Relaxed structures from a DFT study of vanadium (V, which isn't a vacancy) on Al's site in Al2O3 (R-3c)

They can include metastable forms and reference structures, such as a clean host or a free molecule. Learned potentials proposed many of the starting structures, and made any amorphous part.

A periodic cell (Al75O114V, charge +1, net moment 1 μB), relaxed in HSE06:
190
Lattice="4.7529 10.9763 -4.3267 7.1293 -9.6043 -4.3267 -11.8822 -1.372 -4.3267" pbc="T T T"
O -0.728 -1.484 -11.898
O 1.646 0.117 -11.903
O -0.924 1.369 -11.895
Al 0 -0.006 -11.051
Al 0.001 -2.744 -10.573
Al -2.379 1.371 -10.566
Al 2.377 1.371 -10.567
O -1.64 -5.368 -9.733
O -3.83 -4.121 -9.737
O 0.922 -4.114 -9.733
O -1.649 -2.855 -9.735
O 3.109 -2.861 -9.729
O -4.024 -1.262 -9.736
O 0.729 -1.26 -9.735
O 5.482 -1.262 -9.735
O -1.455 0 -9.733
O 3.298 -0.002 -9.736
O -4.027 1.259 -9.734
O 0.727 1.261 -9.735
O 5.479 1.259 -9.736
O -1.649 2.856 -9.734
O 3.102 2.856 -9.735
O -3.832 4.116 -9.733
O 0.92 4.116 -9.735
O -1.651 5.376 -9.732
Al -4.756 -5.47 -8.875
Al 0.006 -5.486 -8.889
Al -2.376 -1.372 -8.893
Al 2.377 -1.373 -8.895
Al 7.129 -1.357 -8.896
Al -4.754 2.743 -8.897
Al 0 2.743 -8.893
Al 4.751 2.742 -8.894
Al -2.378 6.861 -8.893
Al -4.76 -8.231 -8.354
Al -2.372 -4.112 -8.409
Al 2.37 -4.111 -8.413
Al -4.752 -0.002 -8.414
Al 0 -0.001 -8.411
Al 4.752 -0.001 -8.414
Al 9.509 -0.004 -8.413
Al -2.378 4.117 -8.411
Al 2.378 4.116 -8.413
Al -4.752 8.231 -8.41
O -0.922 -9.601 -7.572
O -3.105 -8.343 -7.571
O -5.483 -6.745 -7.567
O -0.728 -6.748 -7.573
O -3.299 -5.488 -7.573
O 1.459 -5.488 -7.571
O -5.485 -4.229 -7.573
O -0.726 -4.228 -7.569
O 4.043 -4.242 -7.573
O -3.105 -2.633 -7.572
O 1.652 -2.634 -7.569
O 6.408 -2.641 -7.576
O -5.675 -1.375 -7.574
O -0.921 -1.371 -7.57
O 3.835 -1.376 -7.573
O 8.585 -1.375 -7.575
O -3.105 -0.112 -7.572
O 1.65 -0.113 -7.572
O 6.402 -0.116 -7.573
O -5.48 1.482 -7.573
O -0.727 1.485 -7.568
O 4.025 1.482 -7.573
O 8.778 1.48 -7.572
O -3.297 2.744 -7.569
O 1.455 2.745 -7.57
O 6.207 2.741 -7.571
O -5.48 4.004 -7.572
O -0.728 4.004 -7.568
O 4.024 4.003 -7.57
O 8.776 4.003 -7.571
O -7.856 5.599 -7.571
O -3.103 5.599 -7.565
O 1.65 5.6 -7.573
O -5.674 6.862 -7.569
O -0.922 6.86 -7.57
O -3.105 8.121 -7.571
Al -7.137 -6.859 -6.723
Al -2.373 -6.856 -6.726
Al 2.363 -6.866 -6.728
Al -4.754 -2.743 -6.73
Al -0.001 -2.744 -6.73
Al 4.761 -2.74 -6.733
Al 9.51 -2.737 -6.728
Al -7.124 1.363 -6.734
Al -2.378 1.37 -6.739
Al 2.377 1.371 -6.741
Al 7.128 1.369 -6.73
Al -4.756 5.49 -6.733
Al 0.002 5.488 -6.749
Al 4.753 5.488 -6.732
Al -2.377 9.604 -6.731
Al 2.372 -9.604 -6.251
Al -7.13 -1.375 -6.251
Al -2.379 -1.373 -6.251
Al 2.381 -1.378 -6.254
Al -4.762 2.741 -6.258
Al 0.002 2.744 -6.254
Al 4.756 2.742 -6.252
Al 2.383 6.869 -6.259
Al -4.754 -5.486 -6.238
Al -0.002 -5.486 -6.246
Al 4.692 -5.476 -6.219
Al 7.135 -1.372 -6.25
Al -9.461 2.766 -6.246
Al -2.376 6.862 -6.25
Al 7.127 6.86 -6.244
O 3.102 -8.118 -5.411
O 0.917 -6.862 -5.408
O 5.652 -6.845 -5.384
O -1.651 -5.599 -5.409
O 3.082 -5.598 -5.399
O 7.888 -5.598 -5.393
O -8.779 -4.003 -5.407
O -4.027 -4.004 -5.408
O 0.724 -4.004 -5.406
O 5.488 -4.021 -5.418
O 3.302 -2.753 -5.412
O -6.21 -2.745 -5.409
O -1.456 -2.741 -5.407
O -8.783 -1.48 -5.41
O -4.027 -1.483 -5.409
O 0.732 -1.487 -5.41
O 5.484 -1.493 -5.411
O -6.406 0.111 -5.411
O -1.651 0.117 -5.408
O 3.108 0.106 -5.411
O -8.59 1.371 -5.413
O -3.835 1.375 -5.407
O 0.921 1.372 -5.404
O 5.674 1.369 -5.41
O -6.407 2.631 -5.411
O -1.648 2.642 -5.397
O 3.104 2.63 -5.408
O -4.039 4.226 -5.413
O 0.737 4.228 -5.4
O 5.479 4.227 -5.408
O -1.448 5.48 -5.398
O 3.302 5.497 -5.413
O 5.481 6.75 -5.406
O 0.731 6.757 -5.415
O 3.105 8.349 -5.41
O 0.923 9.61 -5.41
Al 4.735 -8.248 -4.552
Al -2.377 -4.114 -4.571
Al 2.365 -4.11 -4.556
Al -9.491 -0.001 -4.553
Al -4.76 -0.005 -4.57
Al 0.003 -0.013 -4.585
Al 4.762 -0.006 -4.569
Al -2.414 4.12 -4.601
Al 2.402 4.129 -4.589
Al 4.752 8.23 -4.562
Al 2.367 -6.861 -4.079
Al -4.755 -2.743 -4.088
Al -0.003 -2.747 -4.087
Al 4.746 -2.744 -4.084
Al 2.392 1.343 -4.109
Al -7.128 1.376 -4.087
Al -2.404 1.369 -4.103
Al 0.036 5.531 -4.128
Al 4.762 5.494 -4.088
O -0.738 1.254 -3.256
O 1.646 -5.375 -3.241
O -0.922 -4.115 -3.246
O 3.831 -4.117 -3.246
O -3.105 -2.854 -3.246
O 1.646 -2.854 -3.244
O -5.482 -1.26 -3.246
O -0.73 -1.256 -3.247
O 4.023 -1.261 -3.247
O -3.301 0.003 -3.247
O 1.448 0.001 -3.241
O -5.481 1.261 -3.248
O 4.025 1.257 -3.249
O 1.67 2.835 -3.238
O -3.092 2.868 -3.237
O -0.874 4.101 -3.241
O 3.833 4.115 -3.249
O 1.656 5.369 -3.245
Al -2.384 -1.371 -2.406
Al 2.379 -1.375 -2.402
V -0.005 2.783 -2.403
Al -0.001 -0.034 -1.923
O 0.922 -1.375 -1.079
O -1.646 -0.104 -1.086
O 0.708 1.486 -1.076

A periodic cell (Al75O114V, net moment 2 μB), relaxed in HSE06:
190
Lattice="4.7529 10.9763 -4.3267 7.1293 -9.6043 -4.3267 -11.8822 -1.372 -4.3267" pbc="T T T"
O -0.727 -1.483 -11.898
O 1.654 0.107 -11.888
O -0.924 1.371 -11.888
Al 0.001 -0.002 -11.053
Al 0 -2.744 -10.576
Al -2.377 1.372 -10.57
Al 2.376 1.372 -10.57
O -1.643 -5.371 -9.733
O -3.832 -4.113 -9.734
O 0.92 -4.115 -9.734
O -1.649 -2.855 -9.735
O 3.101 -2.852 -9.737
O -4.025 -1.261 -9.738
O 0.727 -1.26 -9.733
O 5.479 -1.257 -9.737
O -1.456 0 -9.733
O 3.298 0.001 -9.734
O -4.025 1.259 -9.734
O 0.727 1.26 -9.731
O 5.48 1.261 -9.738
O -1.649 2.856 -9.731
O 3.104 2.856 -9.733
O -3.832 4.117 -9.733
O 0.921 4.116 -9.731
O -1.65 5.377 -9.733
Al -4.754 -5.477 -8.883
Al 0.002 -5.488 -8.892
Al -2.377 -1.372 -8.895
Al 2.376 -1.37 -8.894
Al 7.127 -1.364 -8.895
Al -4.752 2.743 -8.894
Al -0.001 2.744 -8.89
Al 4.753 2.744 -8.895
Al -2.377 6.861 -8.895
Al -4.753 -8.232 -8.384
Al -2.375 -4.115 -8.411
Al 2.368 -4.111 -8.413
Al -4.753 -0.001 -8.415
Al -0.001 -0.001 -8.411
Al 4.752 0.001 -8.415
Al 9.507 -0.002 -8.414
Al -2.377 4.117 -8.411
Al 2.377 4.116 -8.411
Al -4.754 8.23 -8.411
O -0.92 -9.603 -7.571
O -3.103 -8.346 -7.561
O -5.481 -6.746 -7.561
O -0.729 -6.748 -7.571
O -3.296 -5.481 -7.562
O 1.453 -5.488 -7.571
O -5.483 -4.227 -7.571
O -0.727 -4.228 -7.57
O 4.002 -4.215 -7.568
O -3.105 -2.633 -7.572
O 1.644 -2.628 -7.572
O 6.4 -2.62 -7.575
O -5.671 -1.375 -7.574
O -0.922 -1.374 -7.574
O 3.83 -1.369 -7.572
O 8.585 -1.371 -7.572
O -3.107 -0.113 -7.576
O 1.648 -0.11 -7.57
O 6.402 -0.107 -7.574
O -5.478 1.483 -7.572
O -0.727 1.484 -7.57
O 4.027 1.483 -7.576
O 8.778 1.482 -7.571
O -3.296 2.743 -7.57
O 1.454 2.745 -7.57
O 6.208 2.744 -7.572
O -5.475 4.006 -7.572
O -0.729 4.004 -7.57
O 4.027 4.005 -7.574
O 8.77 4.002 -7.562
O -7.856 5.602 -7.571
O -3.106 5.602 -7.574
O 1.647 5.598 -7.57
O -5.675 6.859 -7.57
O -0.922 6.862 -7.576
O -3.105 8.121 -7.572
Al -7.132 -6.861 -6.727
Al -2.376 -6.858 -6.727
Al 2.374 -6.861 -6.729
Al -4.754 -2.745 -6.73
Al -0.003 -2.744 -6.73
Al 4.751 -2.74 -6.733
Al 9.506 -2.742 -6.729
Al -7.126 1.371 -6.733
Al -2.376 1.368 -6.734
Al 2.379 1.375 -6.734
Al 7.13 1.372 -6.73
Al -4.752 5.49 -6.73
Al -0.005 5.489 -6.734
Al 4.753 5.486 -6.73
Al -2.378 9.605 -6.73
Al 2.374 -9.604 -6.252
Al -7.129 -1.374 -6.252
Al -2.38 -1.377 -6.255
Al 2.375 -1.373 -6.251
Al 7.13 -1.371 -6.252
Al -4.753 2.745 -6.251
Al 4.758 2.743 -6.255
Al -2.379 6.866 -6.255
Al 2.377 6.859 -6.251
Al -4.753 -5.488 -6.244
Al -0.001 -5.488 -6.249
Al 4.736 -5.476 -6.249
Al -0.001 2.744 -6.248
Al -9.487 2.752 -6.249
Al 7.129 6.86 -6.249
O 3.1 -8.122 -5.407
O 0.919 -6.86 -5.409
O 5.64 -6.844 -5.368
O -1.649 -5.6 -5.407
O 3.096 -5.598 -5.406
O 7.887 -5.579 -5.369
O -8.778 -4.006 -5.409
O -4.027 -4.004 -5.407
O 0.726 -4.005 -5.407
O 5.48 -4.001 -5.407
O -6.21 -2.745 -5.411
O -1.458 -2.748 -5.411
O 3.296 -2.742 -5.406
O -8.776 -1.486 -5.407
O -4.028 -1.486 -5.41
O 0.726 -1.487 -5.409
O 5.481 -1.483 -5.41
O -6.402 0.11 -5.41
O -1.657 0.104 -5.423
O 3.107 0.109 -5.409
O -8.582 1.371 -5.407
O -3.837 1.37 -5.409
O 0.92 1.371 -5.403
O 5.677 1.371 -5.41
O -6.4 2.632 -5.406
O -1.65 2.633 -5.403
O 3.114 2.63 -5.424
O -4.028 4.23 -5.409
O 0.728 4.228 -5.403
O 5.484 4.228 -5.411
O -1.459 5.499 -5.423
O 3.3 5.489 -5.409
O 5.481 6.748 -5.407
O 0.728 6.753 -5.409
O 3.102 8.342 -5.406
O 0.92 9.605 -5.41
Al 4.743 -8.238 -4.557
Al -2.378 -4.117 -4.567
Al 2.374 -4.114 -4.565
Al -9.497 -0.005 -4.557
Al -4.759 -0.006 -4.568
Al -0.01 -0.013 -4.573
Al 4.76 -0.002 -4.568
Al -2.383 4.131 -4.573
Al 2.392 4.114 -4.573
Al 4.751 8.23 -4.565
Al 2.374 -6.859 -4.085
Al -0.001 -2.754 -4.086
Al -4.754 -2.745 -4.088
Al 4.75 -2.744 -4.087
Al -7.129 1.374 -4.087
Al -2.4 1.366 -4.098
Al 2.393 1.355 -4.098
Al 0.005 5.511 -4.098
Al 4.761 5.493 -4.086
O -0.77 1.183 -3.273
O 1.736 2.858 -3.273
O -0.967 4.191 -3.273
O 1.647 -5.376 -3.244
O -0.923 -4.122 -3.245
O 3.832 -4.117 -3.245
O -3.106 -2.858 -3.245
O 1.649 -2.858 -3.245
O -5.485 -1.262 -3.247
O -0.728 -1.286 -3.242
O 4.025 -1.262 -3.245
O -3.309 -0.007 -3.249
O 1.453 -0.001 -3.242
O -5.482 1.26 -3.245
O 4.036 1.255 -3.249
O -3.105 2.857 -3.242
O 3.854 4.129 -3.242
O 1.65 5.376 -3.242
Al -2.38 -1.375 -2.406
Al 2.377 -1.374 -2.403
V 0 2.744 -2.418
Al -0.003 -0.02 -1.922
O 0.922 -1.38 -1.08
O -1.652 -0.114 -1.08
O 0.73 1.447 -1.042

A periodic cell (Al75O114V, charge -1, net moment 3 μB), relaxed in HSE06:
190
Lattice="4.7529 10.9763 -4.3267 7.1293 -9.6043 -4.3267 -11.8822 -1.372 -4.3267" pbc="T T T"
O -0.734 -1.485 -11.89
O 1.647 0.113 -11.901
O -0.922 1.375 -11.9
Al -0.001 0 -11.058
Al 0.003 -2.744 -10.574
Al -2.376 1.373 -10.577
Al 2.376 1.372 -10.587
O -1.65 -5.372 -9.73
O -3.833 -4.105 -9.724
O 0.919 -4.119 -9.732
O -1.646 -2.853 -9.733
O 3.1 -2.858 -9.74
O -4.017 -1.258 -9.739
O 0.727 -1.262 -9.739
O 5.481 -1.259 -9.739
O -1.455 -0.001 -9.739
O 3.298 0 -9.745
O -4.019 1.263 -9.734
O 0.726 1.26 -9.745
O 5.481 1.261 -9.739
O -1.65 2.86 -9.74
O 3.103 2.857 -9.745
O -3.832 4.116 -9.734
O 0.919 4.117 -9.739
O -1.651 5.379 -9.732
Al -4.759 -5.478 -8.884
Al -0.001 -5.491 -8.893
Al -2.374 -1.37 -8.89
Al 2.377 -1.369 -8.898
Al 7.126 -1.37 -8.89
Al -4.751 2.742 -8.891
Al 0.001 2.742 -8.898
Al 4.75 2.744 -8.898
Al -2.38 6.863 -8.893
Al -4.751 -8.224 -8.415
Al -2.374 -4.117 -8.412
Al 2.374 -4.116 -8.414
Al -4.756 -0.007 -8.408
Al 0.003 0.004 -8.413
Al 4.747 0.001 -8.413
Al 9.505 0.003 -8.412
Al -2.376 4.118 -8.414
Al 2.377 4.112 -8.413
Al -4.762 8.231 -8.415
O -0.922 -9.606 -7.574
O -3.103 -8.343 -7.574
O -5.486 -6.748 -7.561
O -0.726 -6.75 -7.573
O -3.297 -5.483 -7.564
O 1.456 -5.489 -7.572
O -5.482 -4.233 -7.567
O -0.725 -4.229 -7.572
O 4.018 -4.226 -7.571
O -3.092 -2.636 -7.567
O 1.645 -2.638 -7.575
O 6.401 -2.629 -7.571
O -5.625 -1.404 -7.575
O -0.919 -1.37 -7.572
O 3.837 -1.393 -7.601
O 8.581 -1.358 -7.567
O -3.102 -0.113 -7.571
O 1.652 -0.117 -7.592
O 6.398 -0.109 -7.572
O -5.46 1.492 -7.567
O -0.749 1.49 -7.601
O 4.027 1.49 -7.592
O 8.777 1.487 -7.572
O -3.293 2.749 -7.571
O 1.448 2.743 -7.592
O 6.214 2.744 -7.575
O -5.48 4.007 -7.572
O -0.731 4.01 -7.575
O 4.04 4.02 -7.601
O 8.777 4.006 -7.572
O -7.853 5.602 -7.567
O -3.106 5.599 -7.572
O 1.648 5.596 -7.572
O -5.673 6.856 -7.561
O -0.925 6.858 -7.572
O -3.107 8.12 -7.573
Al -7.132 -6.859 -6.729
Al -2.377 -6.86 -6.732
Al 2.377 -6.859 -6.729
Al -4.74 -2.753 -6.728
Al 0 -2.744 -6.726
Al 4.753 -2.742 -6.731
Al 9.506 -2.727 -6.728
Al -7.119 1.376 -6.729
Al -2.375 1.371 -6.731
Al 2.376 1.372 -6.709
Al 7.129 1.373 -6.726
Al -4.753 5.486 -6.729
Al -0.001 5.488 -6.726
Al 4.75 5.488 -6.731
Al -2.377 9.604 -6.732
Al 2.379 -1.38 -6.263
Al -0.009 2.746 -6.263
Al 4.758 2.751 -6.263
Al 2.374 -9.601 -6.247
Al -4.756 -5.491 -6.247
Al -0.001 -5.49 -6.25
Al 4.75 -5.483 -6.25
Al -7.108 -1.361 -6.249
Al -2.373 -1.371 -6.245
Al 7.126 -1.368 -6.245
Al -4.748 2.744 -6.25
Al -9.527 2.758 -6.249
Al -2.379 6.861 -6.25
Al 2.374 6.857 -6.245
Al 7.125 6.856 -6.25
O 3.16 0.061 -5.494
O 0.848 1.348 -5.494
O 3.119 2.707 -5.494
O 3.107 -8.12 -5.405
O 0.924 -6.862 -5.413
O 5.668 -6.856 -5.407
O -1.651 -5.6 -5.412
O 3.103 -5.6 -5.408
O 7.843 -5.58 -5.372
O -8.78 -4.011 -5.407
O -4.026 -4.009 -5.406
O 0.725 -4.011 -5.407
O 5.477 -4.002 -5.405
O -1.458 -2.752 -5.413
O 3.295 -2.754 -5.413
O -6.205 -2.745 -5.404
O -8.778 -1.489 -5.41
O -4.017 -1.488 -5.398
O 0.724 -1.496 -5.414
O 5.484 -1.487 -5.407
O -6.379 0.113 -5.372
O -1.655 0.11 -5.407
O -8.581 1.376 -5.41
O -3.829 1.373 -5.405
O 5.685 1.376 -5.414
O -6.396 2.635 -5.407
O -1.657 2.64 -5.413
O -4.026 4.229 -5.408
O 0.718 4.236 -5.414
O 5.49 4.231 -5.413
O -1.461 5.493 -5.407
O 3.298 5.494 -5.407
O 5.479 6.745 -5.405
O 0.721 6.755 -5.413
O 3.095 8.338 -5.398
O 0.917 9.607 -5.406
Al 4.756 -8.231 -4.567
Al -2.377 -4.119 -4.563
Al 2.373 -4.117 -4.564
Al -9.506 0 -4.586
Al -4.742 0 -4.557
Al 0.012 0.002 -4.561
Al 4.744 0.01 -4.561
Al -2.377 4.12 -4.564
Al 2.371 4.104 -4.561
Al 4.746 8.223 -4.557
Al 2.377 -6.862 -4.087
Al -4.756 -2.746 -4.085
Al -0.006 -2.739 -4.081
Al 4.749 -2.738 -4.088
Al -7.125 1.366 -4.088
Al -2.371 1.372 -4.088
V 2.376 1.372 -4.084
Al 0.006 5.49 -4.081
Al 4.749 5.483 -4.088
O 1.65 -5.383 -3.244
O -0.925 -4.118 -3.245
O 3.832 -4.118 -3.245
O -3.115 -2.865 -3.24
O 1.645 -2.878 -3.24
O -5.478 -1.264 -3.237
O -0.781 -1.287 -3.249
O 4.024 -1.268 -3.245
O 1.354 -0.131 -3.195
O -3.303 0.003 -3.24
O 4.189 1.239 -3.195
O -5.479 1.264 -3.235
O -0.735 1.264 -3.245
O -3.107 2.856 -3.245
O 1.585 3.009 -3.195
O -0.939 4.13 -3.24
O 3.838 4.12 -3.245
O 1.651 5.436 -3.249
Al -2.392 -1.379 -2.402
Al 2.373 -1.383 -2.402
Al -0.009 2.752 -2.402
Al -0.002 -0.024 -1.923
O -1.653 -0.114 -1.077
O 0.722 1.486 -1.083
O 0.91 -1.393 -1.045

A periodic cell (Al75O114V, charge +1, net moment 1 μB), relaxed in DD-r2SCAN (32.2% exact exchange):
190
Lattice="4.7188 10.8976 -4.2966 7.0782 -9.5354 -4.2966 -11.797 -1.3622 -4.2966" pbc="T T T"
O -0.723 -1.472 -11.815
O 1.633 0.115 -11.821
O -0.917 1.359 -11.812
Al 0 -0.006 -10.973
Al 0.001 -2.724 -10.5
Al -2.363 1.361 -10.493
Al 2.36 1.361 -10.495
O -1.627 -5.33 -9.665
O -3.803 -4.091 -9.669
O 0.915 -4.085 -9.665
O -1.637 -2.833 -9.667
O 3.086 -2.839 -9.662
O -3.995 -1.253 -9.669
O 0.724 -1.252 -9.667
O 5.443 -1.253 -9.667
O -1.445 0 -9.665
O 3.273 -0.002 -9.668
O -3.997 1.251 -9.667
O 0.722 1.252 -9.667
O 5.44 1.251 -9.668
O -1.637 2.835 -9.666
O 3.08 2.835 -9.667
O -3.806 4.087 -9.665
O 0.912 4.086 -9.667
O -1.638 5.338 -9.664
Al -4.721 -5.43 -8.813
Al 0.007 -5.446 -8.825
Al -2.359 -1.362 -8.83
Al 2.36 -1.363 -8.832
Al 7.077 -1.348 -8.833
Al -4.72 2.723 -8.834
Al 0 2.724 -8.831
Al 4.716 2.722 -8.832
Al -2.361 6.812 -8.83
Al -2.355 -4.083 -8.351
Al 2.353 -4.082 -8.355
Al -4.718 -0.002 -8.357
Al 0 -0.002 -8.353
Al 4.718 -0.001 -8.356
Al 9.44 -0.004 -8.355
Al -2.361 4.087 -8.353
Al 2.361 4.087 -8.355
Al -4.718 8.172 -8.352
Al -4.726 -8.172 -8.293
O -0.914 -9.533 -7.519
O -3.083 -8.282 -7.519
O -5.444 -6.697 -7.514
O -0.723 -6.7 -7.52
O -3.275 -5.449 -7.52
O 1.45 -5.449 -7.518
O -5.445 -4.198 -7.52
O -0.721 -4.197 -7.516
O 4.013 -4.21 -7.52
O -3.083 -2.615 -7.519
O 1.639 -2.616 -7.517
O 6.361 -2.622 -7.522
O -5.633 -1.365 -7.521
O -0.914 -1.362 -7.517
O 3.808 -1.366 -7.52
O 8.524 -1.365 -7.522
O -3.083 -0.111 -7.519
O 1.637 -0.112 -7.519
O 6.356 -0.114 -7.52
O -5.441 1.47 -7.52
O -0.722 1.474 -7.515
O 3.996 1.471 -7.52
O 8.715 1.469 -7.519
O -3.273 2.724 -7.517
O 1.445 2.725 -7.517
O 6.164 2.721 -7.518
O -5.441 3.976 -7.519
O -0.723 3.975 -7.515
O 3.995 3.975 -7.517
O 8.712 3.975 -7.518
O -7.801 5.558 -7.518
O -3.081 5.558 -7.513
O 1.637 5.559 -7.519
O -5.633 6.812 -7.517
O -0.915 6.81 -7.517
O -3.083 8.063 -7.518
Al -7.086 -6.81 -6.675
Al -2.356 -6.807 -6.678
Al 2.347 -6.817 -6.681
Al -4.72 -2.723 -6.683
Al -0.001 -2.724 -6.683
Al 4.726 -2.72 -6.685
Al 9.442 -2.717 -6.68
Al -7.073 1.353 -6.686
Al -2.361 1.36 -6.692
Al 2.361 1.361 -6.693
Al 7.077 1.359 -6.682
Al 0.002 5.449 -6.7
Al 4.719 5.449 -6.684
Al -4.722 5.451 -6.685
Al -2.36 9.535 -6.683
Al 2.355 -9.535 -6.209
Al -4.72 -5.447 -6.196
Al -0.002 -5.447 -6.203
Al 4.658 -5.434 -6.178
Al -7.079 -1.366 -6.208
Al -2.362 -1.363 -6.208
Al 2.363 -1.368 -6.211
Al 7.083 -1.362 -6.207
Al -9.391 2.747 -6.203
Al -4.728 2.721 -6.215
Al 0.002 2.724 -6.211
Al 4.722 2.722 -6.209
Al -2.359 6.812 -6.207
Al 2.365 6.819 -6.215
Al 7.076 6.811 -6.202
O 3.08 -8.06 -5.373
O 0.909 -6.813 -5.37
O -1.638 -5.558 -5.371
O 3.06 -5.557 -5.361
O 7.832 -5.557 -5.356
O -8.715 -3.975 -5.37
O -3.997 -3.976 -5.37
O 0.72 -3.976 -5.368
O 5.449 -3.992 -5.379
O -6.166 -2.725 -5.371
O -1.446 -2.721 -5.369
O 3.278 -2.733 -5.374
O -8.72 -1.469 -5.372
O -3.998 -1.472 -5.372
O 0.727 -1.476 -5.372
O 5.445 -1.482 -5.373
O -6.359 0.109 -5.373
O -1.639 0.115 -5.371
O 3.086 0.104 -5.373
O -8.528 1.361 -5.374
O -3.809 1.365 -5.37
O 0.914 1.362 -5.366
O 5.633 1.359 -5.372
O -6.36 2.613 -5.372
O -1.635 2.622 -5.359
O 3.082 2.611 -5.37
O -4.009 4.195 -5.374
O 0.731 4.196 -5.362
O 5.44 4.196 -5.37
O -1.439 5.441 -5.361
O 3.277 5.457 -5.374
O 0.726 6.708 -5.376
O 5.442 6.702 -5.368
O 3.083 8.288 -5.372
O 0.916 9.541 -5.372
O 5.611 -6.795 -5.348
Al 0.003 -0.013 -4.552
Al -2.395 4.09 -4.566
Al 2.384 4.098 -4.556
Al 4.701 -8.188 -4.52
Al -2.36 -4.085 -4.538
Al 2.348 -4.08 -4.524
Al -9.422 -0.001 -4.52
Al -4.726 -0.006 -4.537
Al 4.728 -0.006 -4.537
Al 4.718 8.17 -4.53
Al 2.35 -6.812 -4.051
Al -4.721 -2.724 -4.06
Al -0.003 -2.728 -4.059
Al 4.712 -2.725 -4.056
Al 2.376 1.333 -4.081
Al -7.076 1.366 -4.059
Al -2.387 1.358 -4.076
Al 0.034 5.491 -4.098
Al 4.728 5.454 -4.06
O 1.634 -5.337 -3.218
O -0.915 -4.086 -3.223
O 3.804 -4.088 -3.223
O -3.084 -2.834 -3.224
O 1.634 -2.833 -3.221
O -5.443 -1.252 -3.223
O 3.994 -1.253 -3.224
O -0.726 -1.249 -3.224
O -3.277 0.002 -3.224
O 1.438 0.001 -3.218
O -0.734 1.243 -3.234
O 3.996 1.248 -3.226
O -5.442 1.252 -3.225
O -3.071 2.846 -3.215
O 1.661 2.815 -3.218
O -0.872 4.075 -3.218
O 3.808 4.085 -3.225
O 1.643 5.33 -3.221
Al -2.368 -1.362 -2.388
Al 2.363 -1.365 -2.384
V -0.005 2.762 -2.385
Al -0.002 -0.037 -1.911
O 0.914 -1.366 -1.071
O -1.634 -0.103 -1.078
O 0.703 1.475 -1.071
